Simulation summary

With rev-vdW-DF2, we obtain for an ordered monolayer of the carboxylic acid C19H38O2 (R-COOH → RCOO* + H*, R = octadecyl, H* on a surface anion) on clean wurtzite ZnO(101̄0) (2.98 molecules per nm², 1 per cell) (remark: this kind of calculation missed its lab check) a monolayer thickness (top atom of the uncoated surface to top atom of the molecules, excluding H) of 14.5 Å.
Calculations on an ordered monolayer of the alcohol C10H5F17O (R-OH → RO* + ½ H2, R = 1H,1H,2H,2H-perfluorodecyl) on Ta(110) (clean surface) (3.26 molecules per nm², 1 per cell) with rev-vdW-DF2 (remark: this kind of calculation missed its lab check) yield a monolayer thickness (top atom of the uncoated surface to top atom of the molecules, excluding H) of 13.5 Å.
Calculations on an ordered monolayer of the carboxylic acid C9H18O2 (R-COOH → RCOO* + ½ H2, R = octyl) on bare Cu(110) (5.58 molecules per nm², 1 per cell) with rev-vdW-DF2 (remark: this kind of calculation missed its lab check) yield a monolayer thickness (top atom of the uncoated surface to top atom of the molecules, excluding H) of 11.8 Å.
With rev-vdW-DF2, we obtain for an ordered monolayer of the phosphonic acid C12H27O3P (R-PO(OH)2 → RPO3H* + ½ H2, R = dodecyl) on pristine NiAl(110) (4.33 molecules per nm², 1 per cell) (remark: this kind of calculation missed its lab check) a monolayer thickness (top atom of the uncoated surface to top atom of the molecules, excluding H) of 15.5 Å.